compound & symmetry & system & theory & remark & result \\
\hline
amorphous 2:3:1 indium-gallium-zinc oxide & - & O atom (bonded to 2 In, 1 Ga and 1 Zn; to 2 In and 1 Zn without the defect; 2.67 Å from the defect) at an O vacancy holding one H (charge +1; as H on metal; the missing O was bonded to 1 In and 2 Ga; nearest metals Ga at 1.6 Å, In at 2.5 Å, Ga at 2.8 Å, Ga at 2.8 Å and In at 3.2 Å) & LAK on r2SCAN geometries & such values missed their lab check; a learned potential made the glass; includes a lasting rearrangement of the glass & quadrupole coupling C_Q of ¹⁷O -2.41 MHz \\
OH-terminated amorphous SiO$_{2}$ (4.1 OH nm⁻²) & - & reaction O-H* + O-SnI3* → (O)2SnI2* + HI (later ligand exchange; following O-H* + SnI4 → O-SnI3* + HI; the grafted Sn is bonded to one O of the surface), 1.45 nm² cell & HSE06-D3(BJ)//r2SCAN+rVV10 with a CCSD(T) cluster correction & r2SCAN+rVV10 missed its lab check on barriers; one patch of a glass that a learned potential made & activation barrier 1.67 eV; reverse barrier (from the adsorbed products) 0.63 eV \\
reaction (CH3)2NNH2* → N(CH3)2* + NH2* on Ru(0001) precovered with 2.9 tmm per nm² & - & 1.02 nm² cell, tmm: trimethylenemethane & harmonic transition-state theory on r2SCAN+rVV10//rev-vdW-DF2 & the same calculation in rev-vdW-DF2 missed its lab check on clean surfaces' barriers; any barrier to entering the layer is left out; may be too fast, as any rise to the separated fragments isn't counted & log10 of the reaction probability per collision from the gas (300 °C, if the layer doesn't block it) -3.1 \\
AlN & - & missing Al atom paired with a Si atom occupying an Al lattice site, charge -2, C1 symmetry & DFT-r2SCAN & - & bond length Si-N (the shortest at the defect) 1.679 Å; net spin moment 0 μB \\
amorphous In-Ga-Zn oxide (In:Ga:Zn = 3:2:1) & - & O atom (bonded to 2 In, 1 Ga and 1 Zn at 1.89 to 2.28 Å), defect-free, quenched sample 5 & DFT-r2SCAN & such values missed their lab check; a learned potential made the glass & quadrupole coupling C_Q of ¹⁷O -2.56 MHz; field-gradient asymmetry η 0.87 \\
Rh & Fm-3m & (111) cleavage with Sc replacing Rh atoms at the fracture plane, 4.0 Sc per nm² or 1 per 4 primitive cells of the plane, neutral cell, cut between atomic planes 2.19 Å apart & DFT-r2SCAN & r2SCAN probably overstates the clean faces' magnetism & traction (at a rigid opening of 0.25 Å) 26.7 GPa; traction (at a rigid opening of 0.45 Å) 32.1 GPa; traction (at a rigid opening of 0.5 Å) 32.2 GPa; traction (at a rigid opening of 0.65 Å) 31.1 GPa; traction (at a rigid opening of 0.9 Å) 26.2 GPa; traction (at a rigid opening of 1.4 Å) 15.4 GPa \\
single S adatom on bare W-terminated WC(0001) & - & - & transition-state theory on rev-vdW-DF2 with r2SCAN+rVV10's prefactor & the same calculation in r2SCAN+rVV10 missed its lab check on barriers & rate per path of hopping in the easiest direction (25 °C) 0.086 s⁻¹; rate per path of hopping in the easiest direction (100 °C) 53 s⁻¹; rate per path of hopping in the easiest direction (250 °C) 82000 s⁻¹; rate per path of hopping in the easiest direction (400 °C) 4.8e+06 s⁻¹ \\
tetragonal BaTiO$_{3}$ & P4mm & Rh atom occupying a Ba lattice site & DFT-HSE06 & the perfect host is probably unstable at 0 K; less sure for a partly filled d or f shell; a charge may not be stable; the host's gap is unsure & transition level above valence band (+3/+2) 0.29 eV; transition level below conduction band (+3/+2) 3.06 eV \\
reaction H2* → 2 H* on Si-terminated MnP-type RhSi(011) (axes b < a < c) precovered with 15.2 H per nm² & - & 1.58 nm² cell & harmonic transition-state theory on r2SCAN+rVV10//rev-vdW-DF2 & the same calculation in rev-vdW-DF2 missed its lab check on clean surfaces' barriers & log10 of the forward rate constant in s⁻¹ (200 °C) 8.3; log10 of the forward rate constant in s⁻¹ (300 °C) 8.6; log10 of the forward rate constant in s⁻¹ (400 °C) 8.8; log10 of the backward rate constant in s⁻¹ (300 °C, per site at unit coverages) 12.4 \\
amorphous In-Ga-O with In:Ga = 1:5 & - & O atom (neighbours Ga at 1.85 Å (which has 4 O), Ga at 1.90 Å (4 O), Ga at 1.92 Å (5 O); 3.09 Å from the defect) at an O vacancy holding one H (charge -1; as H on metal; the missing O was bonded to 3 Ga; nearest metals Ga at 1.8 Å, Ga at 1.8 Å, Ga at 2.6 Å, Ga at 3.4 Å and Ga at 3.5 Å) & LAK on r2SCAN geometries & such values missed their lab check; a learned potential made the glass; metals trap two of the electrons, and in HSE06 such forms are almost never as stable as charge +1; includes a lasting rearrangement of the glass & quadrupole coupling C_Q of ¹⁷O -3.66 MHz; field-gradient asymmetry η 0.80 \\
clean m-HfO$_{2}$(-111) & - & etch step Cl2(g) → Cl (on 1 Hf and 1 O) + Cl (on 1 Hf), with the surface's Hf-O parted (Cl2 breaking its Cl-Cl bond), 1.31 nm² cell & r2SCAN+rVV10 & the saddle covers only a later part of the step & Bader charge of the reacting Hf atom at the transition state 2.65 e; Bader charge of the reacting O atom at the transition state -0.97 e \\
gaseous Ta(NtBu)(NEt2) & - & name: (tert-butylimido)(diethylamido)tantalum & binary-encounter-Bethe (BEB) theory on G0W0 levels//ωB97X-D3(BJ) & not checked against measurements & peak total electron-impact ionization cross section 35.3 Å²; electron energy at the peak of the ionization cross section 68 eV \\
Ni$_{2}$Si & Pnma & Ru atom occupying a Ni lattice site, the lowest of the inequivalent sites, rich limits set by the pure elements or spontaneous vacancies, ignoring other compounds & optB86b-vdW on r2SCAN geometries & not checked against measurements & solution energy (Ni-rich, Ru from bulk Ru) 0.13 eV; solution energy (Si-rich, Ru from bulk Ru) -0.68 eV \\
Si & - & substitutional Sb paired with substitutional S, charge +1, C3v symmetry & DFT-r2SCAN & - & mean distance from S to 3 Si neighbours (for the defect's S, 64-site cell, one k-point) 2.289 Å; net spin moment 0 μB \\
InP & - & In-on-P antisite defect, in its lowest form at each charge & DD-r2SCAN & the spin is unsure & relaxation volume (charge 0) 18.6 Å³; slope of the formation energy with tensile biaxial strain in the (001) plane (charge 0, minimum over orientations) -100 meV/%; slope of the formation energy with tensile biaxial strain in the (001) plane (charge 0, maximum over orientations) -63 meV/%; slope of the formation energy with tensile strain under uniaxial stress along [110] (charge 0, minimum over orientations) -80 meV/%; slope of the formation energy with tensile strain under uniaxial stress along [110] (charge 0, maximum over orientations) -19 meV/% \\
IrO$_{2}$ & P4$_{2}$/mnm & $\mathrm{P_{i}}$ migration, in the slowest direction, within the (001) plane & RPBE + harmonic transition-state theory on rescaled r2SCAN geometries and vibrations & not checked against measurements; one saddle of the network is mostly a move of host atoms, with an assumed prefactor; most of the impurity would be trapped at vacancies, so a measured diffusivity would be lower; reaching this path from the most stable site may cost more & log10 of the diffusivity in m²/s (100 °C) -43.6; log10 of the diffusivity in m²/s (400 °C) -26.8; log10 of the diffusivity in m²/s (800 °C) -19.1; activation energy of diffusion (Arrhenius slope at 400 °C) 2.78 eV; log10 of the diffusion prefactor D0 in m²/s (400 °C) -6.0 \\
AlAs & - & Ta atom occupying an Al lattice site, charge +2, no free-carrier scattering & HSE06 (partly with r2SCAN force constants) + T-matrix and Boltzmann transport & the same calculation in r2SCAN missed its lab check on dopants that give free carriers; the defect's scattering is probably a little low; from a small supercell, whose images affect the defect strongly & lattice thermal conductivity at 300 K (1e17 defects/cm³) 99.2 W/(m K); lattice thermal conductivity at 300 K (1e18 defects/cm³) 92.4 W/(m K); lattice thermal conductivity at 300 K (1e19 defects/cm³) 63.5 W/(m K); lattice thermal conductivity at 300 K (1e20 defects/cm³) 24.9 W/(m K); lattice thermal conductivity at 300 K (1e21 defects/cm³) 7.87 W/(m K) \\
extra Ni atom in PSG with P:Si = 1:8 & - & charge +2, mean over cells' lowest sites & DFT-r2SCAN & the glass is a bond-switching model & Bader charge of Ni 1.38 e; net spin moment 2 μB \\
outward diffusive transport of O at the mixed Al–Co termination of CoAl(110) & - & the most weakly bound atom of an adsorbed layer of 4.4 O atoms/nm² (3 per cell), with the others left on the surface, from its most stable site 2.15 to 4.3 Å deep to that up to 2.15 Å deep & r2SCAN+rVV10 on rescaled rev-vdW-DF2 geometries & not checked against measurements; the slab may have a lower magnetic state; magnetic, but relaxed without spin; not the effective barrier, as the route passes a lower minimum that would trap the atom & energy of the saddle point relative to the starting site (without zero-point energy) 0.03 eV \\
atomic N on the Mo/Si-terminated tetragonal MoSi2(110) surface & - & the most weakly bound atom of an adsorbed layer of 5.6 N atoms/nm² (3 per cell), with the others left on the surface, most stable site & rev-vdW-DF2 & - & height of N above the clean surface's top atoms 0.82 Å; distance from N to the nearest Si 1.74 Å; distance from N to the nearest other N of the layer 3.46 Å; Bader charge of N -1.91 e \\
interstitial O near the interfaces of the Si(110)/SiO$_{2}$/HfO$_{2}$ stack & - & 2.3 Å into the amorphous HfO2 from interface 3, the second interface of SiO2 with HfO2, bonded to 3 Hf + 1 O at charge 0, bonded to 2 Hf at charge -2 & TASK & one site in one model; one charge is only metastable; not converged with the cell's size; the same calculation in HSE06 missed its lab check & transition level above valence band of Si (0/-2) -1.12 eV \\
organosilicate glass (SiCOH) with one methyl group to each Si (modelled as Si22C22O33H66) & - & reaction Si-CH3 + H2S → Si-SH + CH4 of one molecule with one Si-CH3 bond, at one 1.84 Å bond picked as typical, with the attacked Si bonded to O at 1.63, O at 1.63, O at 1.63 and C at 1.84 Å, and the leaving C to 3 H and 1 Si at angles of 111°, 111° and 111° to the bond & r2SCAN+rVV10 & this method missed its lab check on reaction energies; the glass is a bond-switching model & reaction energy (from the free gas and the empty glass, with the by-product removed to the gas, negative if favourable) -0.67 eV \\
gas-phase conversion of TiH$_{2}$I$_{2}$ to TiH$_{3}$I via protonolysis by H$_{2}$ with release of HI & - & - & collision-limit rate theory on PBE0-D3(BJ)//ωB97X-D3(BJ) & the same calculation in ωB97M-V missed its lab check on rates; no saddle was found, and the real rate may be far lower & log10 of an upper bound on the rate constant in cm³ molecule⁻¹ s⁻¹ (100 °C, high-pressure limit) -34.5; log10 of an upper bound on the rate constant in cm³ molecule⁻¹ s⁻¹ (200 °C, high-pressure limit) -28.9; log10 of an upper bound on the rate constant in cm³ molecule⁻¹ s⁻¹ (300 °C, high-pressure limit) -25.3; log10 of an upper bound on the rate constant in cm³ molecule⁻¹ s⁻¹ (400 °C, high-pressure limit) -22.7 \\
NiSi$_{2}$ & Fm-3m & vacancy-mediated Mo diffusion, on Ni's site, paired with a vacancy of Ni, rich limits set by the pure elements or spontaneous vacancies, ignoring other compounds & RPBE on r2SCAN geometries & the same calculation in r2SCAN missed its lab check; an upper bound; diffusion in real samples may be far faster & activation energy of diffusion with equilibrium vacancies (Ni-rich) 4.66 eV; activation energy of diffusion with equilibrium vacancies (Si-rich) 3.72 eV \\
AlH3(N(CH3)3) adsorbed on Al/Cu-terminated η2-CuAl(001) (axes b < c < a) & - & - & rev-vdW-DF2 & this method missed its lab check on binding energies & harmonic free energy of adsorption at 10 Pa (200 °C) -0.76 eV; harmonic free energy of adsorption at 10 Pa (300 °C) -0.48 eV; harmonic free energy of adsorption at 10 Pa (400 °C) -0.20 eV \\
polar orthorhombic (Pca21) Hf0.5Zr0.5O2 with Gd on 12.5% of the cation sites and F on 6.25% of the anion sites & - & stress-free, one quasi-random Hf14Zr14Gd4O60F4 cell, lowest unconstrained path found for polarization reversal in 32 formula units & HSE06 on r2SCAN+rVV10 geometries & 4f levels left out & computed band gap (at the transition state) 5.75 eV \\
B diffusion along the coincidence interface of Ru(0001) with Ta-terminated WC-type TaN(0001) & - & matched at 16:13 surface cells, rotated by 13.9°, TaN strained by 2.2% and 2.2% & DFT-r2SCAN & this method missed its lab check; an idealized interface & migration barrier of the interstitial B (along [2-1-10]) 2.75 eV; migration barrier of the interstitial B (along [01-10]) 2.75 eV \\
Hf adatom on Ta(100) & - & - & transition-state theory on RPBE with r2SCAN+rVV10's prefactor & the same calculation in r2SCAN+rVV10 missed its lab check on barriers & rate per path of hopping in the easiest direction (25 °C) 250 s⁻¹; rate per path of hopping in the easiest direction (100 °C) 23000 s⁻¹; rate per path of hopping in the easiest direction (250 °C) 4e+06 s⁻¹; rate per path of hopping in the easiest direction (400 °C) 7e+07 s⁻¹ \\
amorphous Ga-Zn-O with Ga:Zn = 5:1 & - & O atom (of a hydroxyl; neighbours Ga at 1.93 Å (which has 4 O), Zn at 2.18 Å (3 O), Ga at 2.23 Å (5 O); H at 1.008 Å; 1.01 Å from the defect) at interstitial H (charge -1; as a hydroxyl; nearest metals Ga at 2.4 Å, Ga at 2.6 Å, Zn at 2.6 Å, Ga at 2.7 Å and Zn at 2.9 Å) & HSE06 ΔSCF on r2SCAN geometries & a learned potential made the glass; metals trap two of the electrons; includes a lasting rearrangement of the glass; without the cell's charged background, about 0.2 eV higher per unit of positive charge & core-level O 1s binding-energy shift (relative to its element's mean in the defect-free film) 1.46 eV \\
4-atom platinum nucleus on the clean RuO$_{2}$(110) surface & - & unreacted with the surface & RPBE & the same calculation in r2SCAN+rVV10 missed its lab check; the slab's magnetism may be an artefact & energy of the heaped or upright form less the flat-lying form -0.25 eV \\
TiB$_{2}$ & P6/mmm & vacancy-mediated Mg diffusion, on Ti's site, paired with a vacancy of Ti & DFT-r2SCAN & this method missed its lab check; may not be converged with the cell's size & activation energy of diffusion at a fixed vacancy concentration 5.92 eV \\
sapphire (Al$_{2}$O$_{3}$) & - & As atom occupying an Al lattice site, net spin 0 μB at charge +2 and 1 μB at charge +1 & HISS & one charge is never the lowest (negative U); such barriers missed their lab check, and real ones can be far lower & Marcus capture barrier (electron capture at charge +2) 0.64 eV; classical capture barrier from the configuration-coordinate curves (hole capture at charge +1) 1.18 eV; Marcus capture barrier (hole capture at charge +1) 0.78 eV \\